Computed values

CdHgAsBr (#51), nanosheet, layer number N = 1 | HSE06+D3 | calculated band gap Eg 2.25 eV
HfAuCuIn, (110) thin film, thickness of about 9 Å, with substitution of the outermost Cu by Ni | HSE06 | calculated band gap Eg 0.00 eV
Y3Co2, (0001) thin film, thickness of about 12 Å, with substitution of the outermost Y by Er | PBEsol | calculated band gap Eg 0.00 eV
CoNiAs (#189), (10-10)-oriented surface, 5.2 Å thick | r2SCAN | calculated band gap Eg 0.00 eV
Cd2Zn3Se5 (I-4m2) | HSE06 | calculated band gap Eg 1.84 eV
RbNaSe (#129), (100)-oriented surface, 9.6 Å thick | HSE06 | calculated band gap Eg 2.50 eV
TaRu2In (P4/mmm), (110) surface, 4.5 Å film | HSEsol | calculated band gap Eg 0.00 eV
Au2Sn3 (#167) | r2SCAN+D3(BJ) | calculated band gap Eg 0.00 eV